Task: estimate the r2SCAN+rVV10 result for C8H5N4NaO4 (P-1).
Answer: hole eff. mass (16° from a) 8.1 m₀ and hole effective mass at 8° from [101] 39 m₀